formula & symmetry & system & functional & result \\
\hline
HfZrTa4 & F-43m & V substituting for Hf, 1 in 4 & r2SCAN & density of states within about 0.4 eV of the Fermi energy 1.509 states/eV per atom; spin polarisation near the Fermi level -21.53 %; total spin magnetic moment of the cell 7.754 μ_B; maximum spin magnetic moment on a single atom 2.522 μ_B \\
LaRhSb2 & C2/m & Ni substituting for Rh, 1 in 8 & SCAN+rVV10 & density of states within about 0.4 eV of the Fermi energy 0.601 states/eV per atom \\
La-Ir-Ni compound La$_2$Ir$_2$Ni & C2/m & substitutional silver on the iridium site (AgIr), 1 in 12 & BEEF-vdW & density of states within about 0.4 eV of the Fermi energy 0.705 states/eV per atom \\
TiVCSi & Pmm2 & - & HSE12s & density of states within about 0.4 eV of the Fermi energy 0.449 states/eV per atom \\
zirconium palladium germanide Zr$_2$PdGe$_2$ & C2/m & neutral germanium vacancy (VGe) (next to 1 Ge, 3 Pd and 5 Zr), 30-atom cell & r2SCAN & density of states within about 0.4 eV of the Fermi energy 0.487 states/eV per atom \\
titanium tantalum carbide TiTa$_5$C$_3$ & R3 & - & AM05 & density of states within about 0.4 eV of the Fermi energy 0.511 states/eV per atom \\
HfTiMo2N2 & Pm & neutral Hf vacancy, 24-atom cell & r2SCAN & density of states within about 0.4 eV of the Fermi energy 0.399 states/eV per atom \\
Mn5Si3-type Y$_5$Si$_3$ & - & - & r²SCAN-L & density of states within about 0.4 eV of the Fermi energy 0.602 states/eV per atom \\
Zr-Fe-Pd compound Zr$_2$FePd$_9$ & P4/mmm & - & r²SCAN+rVV10 & density of states within about 0.4 eV of the Fermi energy 0.349 states/eV per atom; spin polarisation near the Fermi level -24.46 %; maximum spin magnetic moment on a single atom 3.705 μ_B \\
MgY4Zn2Al & R-3m & La substituting for Y (14-fold site), 1 in 16 & PBEsol & density of states within about 0.4 eV of the Fermi energy 0.875 states/eV per atom \\
ordered Sn$_{0.25}$Si$_{1.25}$Ge$_{0.5}$C & Pm & - & LDA & density of states within about 0.4 eV of the Fermi energy 0.160 states/eV per atom \\
hcp Al & P63/mmc & - & optB88-vdW & density of states within about 0.4 eV of the Fermi energy 0.420 states/eV per atom \\